{"formula": "potassium trithiostannate", "sg": "P1̄, No. 2", "xc": "HSE06 with spin-orbit coupling, on the junction's k-mesh", "theoretical E_g of the junction material (with SOC) [eV]": 3.38}
{"formula": "cadmium beryllium telluride CdBe₄Te₅", "sg": "I4̄m2, No. 119", "xc": "HSE06 with spin-orbit coupling, on the junction's k-mesh", "theoretical E_g of the junction material (with SOC) [eV]": 2.21}
{"formula": "AgGaTe2", "sg": "I-42d", "xc": "HSE06 with spin-orbit coupling, on the junction's k-mesh", "theoretical E_g of the junction material (with SOC) [eV]": 1.02}
{"formula": "silicon(IV) sulfide", "sg": "P4₂/mnm, No. 136", "case": "donors: 5, acceptors: 5, bias: 0.3, permittivity: 11.7", "xc": "HSE06 with spin-orbit coupling, on the junction's k-mesh", "theoretical E_g of the junction material (with SOC) [eV]": 0.84}
{"formula": "MgMoN2", "sg": "P63/mmc", "case": "plane: (1 1 0), donors: 5, acceptors: 5, bias: 0.3", "xc": "HSE06 with spin-orbit coupling, on the junction's k-mesh", "theoretical E_g of the junction material (with SOC) [eV]": 1.23}
{"formula": "tin(IV) oxide", "sg": "I4̄2d, No. 122", "xc": "HSE06 with spin-orbit coupling, on the junction's k-mesh", "theoretical E_g of the junction material (with SOC) [eV]": 4.01}
{"formula": "copper indium tin sulfide CuInSnS₄", "sg": "Imma, No. 74", "xc": "HSE06 with spin-orbit coupling, on the junction's k-mesh", "theoretical E_g of the junction material (with SOC) [eV]": 1.32}
{"formula": "silver gallate", "sg": "Pna2₁, No. 33", "xc": "HSE06 with spin-orbit coupling, on the junction's k-mesh", "theoretical E_g of the junction material (with SOC) [eV]": 1.77}
{"formula": "Cu₃Mg₂SbO₆", "sg": "R3̄c, No. 167", "xc": "HSE06 with spin-orbit coupling, on the junction's k-mesh", "theoretical E_g of the junction material (with SOC) [eV]": 2.50}
{"formula": "PbGa2O4", "sg": "Ama2", "xc": "HSE06 with spin-orbit coupling, on the junction's k-mesh", "theoretical E_g of the junction material (with SOC) [eV]": 4.52}
{"formula": "chalcopyrite zinc silicon diarsenide", "case": "donors: 5, acceptors: 5, bias: 0.6", "xc": "HSE06 with spin-orbit coupling, on the junction's k-mesh", "theoretical E_g of the junction material (with SOC) [eV]": 1.70}
{"formula": "ZnInAsSe", "sg": "Pmn2₁, No. 31", "case": "donors: 5, acceptors: 5, bias: 0.3", "xc": "HSE06 with spin-orbit coupling, on the junction's k-mesh", "theoretical E_g of the junction material (with SOC) [eV]": 1.04}
{"formula": "Ba-Ca-Sn compound BaCaSn", "sg": "Pnma, No. 62", "xc": "HSE06 with spin-orbit coupling, on the junction's k-mesh", "theoretical E_g of the junction material (with SOC) [eV]": 0.57}
{"formula": "LiCa₄B₃N₆", "sg": "Im3̄m, No. 229", "xc": "HSE06 with spin-orbit coupling, on the junction's k-mesh", "theoretical E_g of the junction material (with SOC) [eV]": 3.34}
{"formula": "chalcopyrite magnesium silicon diphosphide", "sg": "I4̄2d, No. 122", "xc": "HSE06 with spin-orbit coupling, on the junction's k-mesh", "theoretical E_g of the junction material (with SOC) [eV]": 2.00}
{"formula": "Bi₂Sb₂Te₃Se₃", "sg": "R3m, No. 160", "case": "plane: (1 0 1), donors: 5, acceptors: 5, bias: 0.3, share: 40", "xc": "HSE06's form (at 40% exact exchange) with spin-orbit coupling, on the junction's k-mesh", "theoretical E_g of the junction material (with SOC) [eV]": 0.07}
{"formula": "Cu₃Mg₂AsO₆", "sg": "R3̄c, No. 167", "xc": "HSE06 with spin-orbit coupling, on the junction's k-mesh", "theoretical E_g of the junction material (with SOC) [eV]": 2.56}
{"formula": "chalcopyrite magnesium germanium diphosphide", "xc": "HSE06 with spin-orbit coupling, on the junction's k-mesh", "theoretical E_g of the junction material (with SOC) [eV]": 2.10}
{"formula": "LiSi₂P₃", "sg": "Cmc2₁, No. 36", "case": "plane: (0 0 1), donors: 10, acceptors: 10, bias: 0.3, permittivity: 2.9", "xc": "HSE06 with spin-orbit coupling, on the junction's k-mesh", "theoretical E_g of the junction material (with SOC) [eV]": 2.11}
{"formula": "chalcopyrite zinc germanium diphosphide", "case": "donors: 5, acceptors: 5, bias: 0.7", "xc": "HSE06 with spin-orbit coupling, on the junction's k-mesh", "theoretical E_g of the junction material (with SOC) [eV]": 1.86}
{"formula": "calcium zinc nitride Ca₂ZnN₂", "sg": "I4/mmm, No. 139", "xc": "HSE06 with spin-orbit coupling, on the junction's k-mesh", "theoretical E_g of the junction material (with SOC) [eV]": 1.63}